| Formula | Space group | System | Theory | Remark | Result | measured |
|---|---|---|---|---|---|---|
| Ti8Si7Ge | C2/m | neutral titanium vacancy (site 1 of 3), 32-atom supercell, referenced to the pure elements | PBE | doubtful: it includes the strain energy of another functional's geometry | E_form 1.3 eV | - |
| FeSi-type RuSi(001) slab | P2_13 | film 9.5 angstroms in thickness | PBE+D2 | doubtful: it includes the strain energy of another functional's geometry | γ_surf 2.8 J/m2 | - |
| FeCo2Ni2 | I4/mmm | - | PET-OMat-S (machine-learned potential) | - | V/N 11 A^3/atom | - |
| Ag | Fm-3m | (111) surface, 9.6 Å film | PBE | doubtful | γ_surf 0.7 J/m2 | Ag (Fm-3m): mean surface energy = 1.12 J/m² (at the melting point) |